First-principles data

Q: What does r²SCAN on r²SCAN+rVV10 geometries give for the reaction Sn-O + H2O → Sn-OH + H-O of one molecule with one Sn-O bond in non-crystalline SnO2 (for one 2.05 Å Sn–O bond chosen for its low-energy transition state, attacked Sn coordinated by 5 O, leaving O by 3 Sn, Sn–O–Sn angles 106° and 126° to that bond) (remark: barely checked against measurements; a learned potential made the glass; other bonds change too; probably about 0.2 eV too low, to judge by coupled cluster on molecules; the search is unsure in glasses with a metal; next to no barrier is left with zero-point energy; the attacked bond doesn't fully break)?
A: The reaction barrier measured from the molecule's most stable state beside the bond is 0.03 eV.

Task: estimate the r²SCAN+rVV10 result for the reaction B(C2H5)3(g) + H* → B(C2H5)2* + C2H6(g) (exchange with a surface group; the molecule's C atom bonds to the surface group's H atom, and the rest of the molecule stays on the surface) at a surface N adatom on H-covered AlN(0001)-2×2 with N adatoms (in-plane supercell area of 1.00 nm²) (remark: not checked against measurements; a higher saddle may lie on the way).
Answer: activation energy from an intermediate 1.28 eV, TS energy relative to isolated reactants -0.76 eV and reverse activation barrier from an intermediate 1.27 eV

Task: estimate the r²SCAN+rVV10 result for the reaction Fe(CO)5 → Fe(CO)4* + CO (neutral ligand's displacement) on β-phase Si3N4(0001) with surface group densities of 6.0 nm⁻² (NH2) and 6.0 nm⁻² (NH) (A = 1.50 nm² per surface cell) (remark: not checked against measurements).
Answer: ΔE‡ (from the adsorbed state) 1.58 eV, E_TS relative to separated reactants 1.14 eV, activation energy of the reverse reaction starting from the adsorbed products 0.65 eV and ΔE‡_overall, largest rise from any state to a subsequent one, desorption step included 1.58 eV

Q: What does rev-vdW-DF2//r²SCAN+rVV10 give for the reaction Me* + H* → CH4 (ligand's removal by adsorbed hydrogen; following CH4 → Me* + H*) on pristine Ta(110) surface (A = 1.23 nm² per surface cell) (remark: not checked against measurements)?
A: The E_a is 1.90 eV and the activation energy of the reverse reaction starting from the adsorbed products is 0.67 eV.

Q: What does HSE06-D3(BJ)//r²SCAN+rVV10 give for the reaction SiCl4(g) → SiCl3* + Cl* (dissociative adsorption) at neighbouring atoms of two dimers in one row (bare Si and bare Si) on otherwise H-terminated Si(001)-(2×1) (A = 2.36 nm² per surface cell) (remark: r2SCAN+rVV10 missed its lab check on barriers)?
A: The ΔE‡ (from the adsorbed state) is 0.49 eV, the E_TS relative to separated reactants is -0.07 eV, the reverse barrier is 2.84 eV and the energetic span δE, max(E_j − E_i) with state j after state i is 0.49 eV.

Task: estimate the rev-vdW-DF2//r²SCAN+rVV10 result for the reaction O-InMe2* + MeNH2 → O-InMe(NHMe)* + CH4 (co-reactant's ligand exchange; following O-H* + InMe3 → O-InMe2* + CH4; the grafted In is bonded to one O and one OH of the surface) on α-cristobalite SiO2(101) with a single-silanol density of 4.9 nm⁻² (in-plane supercell area of 1.63 nm²) (remark: r2SCAN+rVV10 missed its lab check on barriers).
Answer: intrinsic activation energy (adsorbed state to transition state) 1.17 eV and TS energy relative to isolated reactants 0.18 eV

Task: estimate the r²SCAN+rVV10 result for the etch step PF3(g) → F (on 1 Al) + PF2 (on 1 O) (PF3 breaking its P-F bond) on bare amorphous Al2O3 (1.11 nm² cell) (remark: not checked against measurements; one patch of a glass that a learned potential made).
Answer: barrier height ΔE‡ above the adsorbed pre-reaction complex 0.07 eV, TS energy relative to isolated reactants -0.72 eV and reverse barrier 1.54 eV

Task: estimate the r²SCAN+rVV10 result for the reaction ZrCp(NMe2)3 → Zr(C5H5)(NMe2)2* + NMe2* (dissociative adsorption) on pristine TiN(100) surface (A = 1.16 nm² per surface cell) (remark: this method missed its lab check on barriers; a structure isn't fully relaxed; crowded by its periodic images; its electronic state is in doubt).
Answer: ΔE‡ (from the adsorbed state) 0.81 eV, E_TS relative to separated reactants -1.64 eV, reverse barrier 1.22 eV and energetic span δE, max(E_j − E_i) with state j after state i 0.81 eV

Task: estimate the HSE06-D3(BJ)//r²SCAN+rVV10 result for the reaction SiH4(g) → SiH3* + H* (dissociative adsorption) at the two atoms of one dimer (bare Ge and bare Ge) on clean Si(001)-(2×1) with the top three layers replaced by Ge (A = 2.36 nm² per surface cell) (remark: r2SCAN+rVV10 missed its lab check on barriers).
Answer: ΔE‡ (from the adsorbed state) 0.80 eV, E_TS relative to separated reactants 0.27 eV, reverse barrier 1.85 eV and energetic span δE, max(E_j − E_i) with state j after state i 0.80 eV

Q: What does HSE06-D3(BJ)//r²SCAN+rVV10 give for the reaction SiH3Cl(g) → SiH2Cl* + H* (dissociative adsorption; SiH2Cl goes to the Sn atom and H to the Ge atom) at neighbouring atoms of two dimers in one row (bare Ge and bare Sn) on adsorbate-free Ge(001)-(2×1) (A = 2.56 nm² per surface cell) (remark: r2SCAN+rVV10 missed its lab check on barriers)?
A: The ΔE‡ (from the adsorbed state) is 0.78 eV, the E_TS relative to separated reactants is 0.23 eV, the reverse barrier is 1.25 eV and the energetic span δE, max(E_j − E_i) with state j after state i is 0.78 eV.

Task: estimate the rev-vdW-DF2//r²SCAN+rVV10 result for the reaction Al(CH3)3(g) → Al(CH3)2* + CH3* (dissociative adsorption) at the two atoms of one dimer (bare As and bare As) on clean InAs(001)-β2(2×4) (the dimer is a top one, 2.96 nm² cell) (remark: r2SCAN+rVV10 missed its lab check on barriers).
Answer: ΔE‡ (from the adsorbed state) 1.20 eV, E_TS relative to separated reactants 0.47 eV, reverse barrier 0.53 eV and energetic span δE, max(E_j − E_i) with state j after state i 1.20 eV

Task: estimate the rev-vdW-DF2//r²SCAN+rVV10 result for the reaction NH3(g) → NH2* + H* (dissociative adsorption; NH2 goes to the Ge adatom and H to the Ge rest atom) at an adatom and the nearest rest atom (bare Ge and bare Ge) on clean Ge(111)-2×2 with adatoms (1.66 nm² cell) (remark: r2SCAN+rVV10 missed its lab check on barriers).
Answer: ΔE‡ (from the adsorbed state) 0.88 eV, E_TS relative to separated reactants 0.50 eV and reverse barrier 0.68 eV

Task: estimate the HSE06-D3(BJ)//r²SCAN+rVV10 result for the ligand transfer O* + CCl4 → O-CCl3* + Cl*, which hands Cl to a top Y atom (originally bonded to 5 O) on clean Y2O3(111) surface of the bixbyite phase (surface area of 1.94 nm² per cell) (remark: not checked against measurements; a lower path may exist; the ligand ends on another atom).
Answer: barrier height measured from the adsorbed state 0.76 eV, transition state energy with respect to the separated reactants -0.27 eV, reverse barrier 4.12 eV and highest overall barrier between any state and a later state on the energy profile 0.76 eV

Task: estimate the r²SCAN+rVV10 result for the etch step *GaF + *NH + HF(g) + H2O(g) → *GaF-F + *NH-H + H2O(g) (HF splitting its H-F bond over GaF and NH, with H2O as the proton's relay) on GaN(10-10), with one F on each top Ga and one H on each top N (0.99 nm² cell) (remark: not checked against measurements; a higher saddle may lie on the way; the saddle covers only a later part of the step).
Answer: barrier height ΔE‡ above the adsorbed pre-reaction complex 1.63 eV, TS energy relative to isolated reactants 0.22 eV and ΔE_overall (maximum of later-state minus earlier-state energy, incl. desorption) 2.12 eV

Task: estimate the r²SCAN+rVV10 result for the reaction As-Se + NH3 → As-NH2 + H-Se of one molecule with one As-Se bond in amorphous As2Se3 (mean over 3 typical bonds) (remark: barely checked against measurements; a learned potential made the glass; probably about 0.2 eV too low, to judge by coupled cluster on molecules; at some sites the attacked bond doesn't fully break; a higher saddle may lie on the way; at some sites a higher saddle may lie on the way; at some sites it includes the molecule's move from another atom, where it may react more easily).
Answer: reaction barrier measured from the molecule's most stable state beside the bond 1.42 eV

Task: estimate the rev-vdW-DF2//r²SCAN+rVV10 result for the ligand transfer F* + Zn(C2H5)2 → C2H5* + ZnF(C2H5), which hands C2H5 to a top La atom (originally bonded to 9 F) on LaF3(0001) (1.33 nm² cell) (remark: r2SCAN+rVV10 missed its lab check on barriers; a lower path may exist; the barrier may be largely the molecule's release from another site).
Answer: barrier height measured from the adsorbed state 1.67 eV, transition state energy with respect to the separated reactants 1.15 eV, E_a,rev (from the adsorbed products) 0.12 eV and max_(i<j) (E_j − E_i) along the reaction path, including desorption 2.28 eV

Q: What does r²SCAN+rVV10 give for the etch step *ZnF2 + HCl(g) → *ZnF2-Cl + H (on 1 F), where Cl is shared with Zn (HCl splitting its H-Cl bond) on fluorinated wurtzite ZnO(0001) (5.6 bridging F nm⁻²) (simulation cell of 1.08 nm²) (remark: not checked against measurements; no saddle was found; the polar slab has an unscreened field)?
A: The activation energy relative to the start of the reaction path is 0.00 eV.

Task: estimate the rev-vdW-DF2//r²SCAN+rVV10 result for the reaction WCl4* → WCl3* + Cl* (further dissociation; following WCl5 → WCl4* + Cl*; the grafted W is bonded to four Al of the surface) on pristine Al(111) surface (A = 1.10 nm² per surface cell) (remark: not checked against measurements; a lower path may exist; the saddle may be that of another motion).
Answer: E_a 0.55 eV and reverse barrier 0.01 eV

Q: What does HSE06-D3(BJ)//r²SCAN+rVV10 give for the reaction NH3(g) + H* → NH2* + H2(g) (exchange with a surface group; the two bonds swap partners) at a surface Si atom on H-terminated 4H-SiC(11-20) (in-plane supercell area of 1.07 nm²) (remark: not checked against measurements)?
A: The intrinsic activation energy (adsorbed state to transition state) is 2.28 eV, the TS energy relative to isolated reactants is 2.09 eV, the E_a,rev (from adsorbed products) is 2.49 eV and the effective activation barrier E_eff (maximum height of any state above any preceding state, desorption included) is 2.28 eV.

Q: What does HSE06-D3(BJ)//r²SCAN+rVV10 give for the etch step *ZrBr2 + HBr(g) → *ZrBr2-Br + H (on 1 O), where Br is shared with Zr (HBr splitting its H-Br bond; once the site has reacted with 2 HBr) on pristine (001) facet of monoclinic-phase ZrO2 (simulation cell of 1.07 nm²) (remark: not checked against measurements; a barrierless path may exist; the molecule first splits at other atoms; the saddle may be that of another motion; the surface is metastable, as it has a lower form)?
A: The barrier height ΔE‡ above the adsorbed pre-reaction complex is 1.09 eV, the TS energy relative to isolated reactants is 0.55 eV and the overall barrier height (largest energy of any state relative to any preceding state) is 1.09 eV.

Task: estimate the RPBE//r²SCAN+rVV10 result for the reaction H2S → SH* + H* (dissociative adsorption) on bare HfO2(-111) (monoclinic) (in-plane supercell area of 1.31 nm²) (remark: r2SCAN+rVV10 missed its lab check on barriers).
Answer: intrinsic activation energy (adsorbed state to transition state) 0.05 eV, TS energy relative to isolated reactants -0.18 eV and reverse barrier 0.41 eV

Task: estimate the r²SCAN on r²SCAN+rVV10 geometries result for the reaction Si-O + CH3OH → Si-OCH3 + H-O of one molecule with one Si-O bond in amorphous carbon-doped silicon oxide (SiCOH) with a methyl/Si molar ratio of one third (represented by Si30C10O55H30) (at the bond with the lowest TS energy found) (remark: barely checked against measurements; the glass is a bond-switching model; probably about 0.2 eV too low, to judge by coupled cluster on molecules).
Answer: reaction barrier measured from the molecule's most stable state beside the bond 0.90 eV

Q: What does RPBE//r²SCAN+rVV10 give for the etch step *GaF + HF(g) → *GaF-F + H (on 1 O), where F is shared with Ga (HF splitting its H-F bond; once the site has reacted with 1 HF) on bare β-Ga2O3(010) slab (simulation cell of 1.37 nm²) (remark: not checked against measurements; a barrierless path may exist; a higher saddle may lie on the way; a lower path may exist; a surface atom is also pulled from its site; the molecule first splits at other atoms; the saddle covers only a later part of the step; the surface is metastable, as it has a lower form)?
A: The activation energy relative to the start of the reaction path is 0.47 eV and the TS energy relative to isolated reactants is -0.69 eV.

Task: estimate the r²SCAN+rVV10 result for the reaction Te(C2H5)2(g) → TeC2H5* + C2H5* (dissociative adsorption; TeC2H5 goes to the Ga atom and C2H5 to the As atom) at two bonded surface atoms (bare Ga and bare As) on unpassivated clean GaAs(110) surface (A = 1.35 nm² per surface cell) (remark: this method missed its lab check on barriers).
Answer: ΔE‡ (from the adsorbed state) 1.86 eV, E_TS relative to separated reactants 0.45 eV and reverse barrier 2.02 eV

Task: estimate the RPBE//r²SCAN+rVV10 result for the reaction O-H* + O-SiH2I* → (O)2SiH2* + HI (later ligand exchange; following O-H* + SiH2I2 → O-SiH2I* + HI; the grafted Si is bonded to one O of the surface) on OH-terminated amorphous InGaZnO4 (6.9 OH/nm²) (A = 1.16 nm² per surface cell) (remark: r2SCAN+rVV10 missed its lab check on barriers; one patch of a glass that a learned potential made; the forward barrier counts from a state in which a bond has already changed; the saddle may be that of another motion).
Answer: energy barrier from a local minimum to a saddle point, largest along the path 0.74 eV, reverse activation energy from an intermediate 1.00 eV and ΔE‡_overall, largest rise from any state to a subsequent one, desorption step included 0.74 eV

Q: What does r²SCAN+rVV10 give for the reaction PH2C(CH3)3(g) → PHC(CH3)3* + H* (dissociative adsorption; PHC(CH3)3 goes to the In atom and H to the P atom) at two bonded surface atoms (bare In and bare P) on clean InP(111)A-2×2 (1.80 nm² cell) (remark: this method missed its lab check on barriers)?
A: The ΔE‡ (from the adsorbed state) is 1.11 eV, the E_TS relative to separated reactants is 0.27 eV and the reverse barrier is 0.98 eV.

Q: What does rev-vdW-DF2 on r²SCAN+rVV10 geometries give for the reaction Al-O + CH3OH → Al-OCH3 + H-O of one molecule with one Al-O bond in non-crystalline LaAlO3 (local environment of one typical 1.75 Å bond: 4 O around the attacked Al, 2 Al and 2 La around the departing O, with angles of 85°, 121° and 126° to the bond at the latter) (remark: barely checked against measurements; a learned potential made the glass; other bonds change too; probably about 0.2 eV too low, to judge by coupled cluster on molecules; the search is unsure in glasses with a metal; includes the molecule's move from another atom, where it may react more easily; the attacked bond doesn't fully break; a higher saddle may lie on the way)?
A: The reaction barrier measured from the molecule's most stable state beside the bond is 0.67 eV.

Q: What does r²SCAN on r²SCAN+rVV10 geometries give for the reaction Si-H + NH3 → Si-NH2 + H2 of one molecule with one Si-H bond in a-Si:H supercell of composition H12Si108 (hydrogen atomic fraction 10%) (at the bond with the lowest TS energy found) (remark: barely checked against measurements; a learned potential made the glass; probably about 0.2 eV too low, to judge by coupled cluster on molecules)?
A: The reaction barrier measured from the molecule's most stable state beside the bond is 0.86 eV.

Q: What does r²SCAN+rVV10 give for the etch step *In + *AsH2 + HF(g) → *In-F + AsH3(g) (HF turning AsH2 into AsH3, with its F going to In; once the site has reacted with 2 HF) on bare In0.5Ga0.5As(110) (1.46 nm² cell) (remark: not checked against measurements; a higher saddle may lie on the way; the alloy is an ordered stand-in; the barrier may be largely the molecule's release from another site; the saddle covers only a later part of the step)?
A: The barrier height ΔE‡ above the adsorbed pre-reaction complex is 0.40 eV, the TS energy relative to isolated reactants is -0.22 eV and the ΔE_overall (maximum of later-state minus earlier-state energy, incl. desorption) is 0.99 eV.

Task: estimate the HSE06-D3(BJ)//r²SCAN+rVV10 result for the ligand transfer F* + SiCl4 → Cl* + SiFCl3, which hands Cl to a top Al atom (originally bonded to 5 F) on fivefold-coordinated site on the α-AlF3 (01-12) surface (surface area of 1.92 nm² per cell) (remark: r2SCAN+rVV10 missed its lab check on barriers).
Answer: barrier height measured from the adsorbed state 0.38 eV, transition state energy with respect to the separated reactants -0.26 eV and E_a,rev (from the adsorbed products) 0.20 eV

Task: estimate the r²SCAN on r²SCAN+rVV10 geometries result for the reaction Si-O + CH3OH → Si-OCH3 + H-O of one molecule with one Si-O bond in amorphous silicon oxycarbide with 9% C and no H (modelled as Si42C10O64) (at one 1.67 Å bond picked for a low transition state, with the attacked Si bonded to 4 O, and the leaving O to 2 Si at an angle of 133° to the bond) (remark: barely checked against measurements; the glass is a bond-switching model; other bonds change too; probably about 0.2 eV too low, to judge by coupled cluster on molecules; includes the molecule's move from another atom, where it may react more easily).
Answer: reaction barrier measured from the molecule's most stable state beside the bond 0.54 eV

Q: What does r²SCAN+rVV10 give for the etch step *NH + HF(g) → F (on 1 Zr) + *NH-H (HF splitting its H-F bond; once the site has reacted with 1 HF) on pristine ZrN(100) surface (surface area of 1.36 nm² per cell) (remark: not checked against measurements; a barrierless path may exist)?
A: The barrier height measured from the adsorbed state is 0.94 eV, the transition state energy with respect to the separated reactants is -0.40 eV and the reverse barrier is 1.82 eV.